Simulation summary

formula & symmetry & case & functional & mean atomic volume [Å³/atom] \\
\hline
YNbCoAu intermetallic & Amm2, orthorhombic & 12 GPa & r²SCAN & 17.3 \\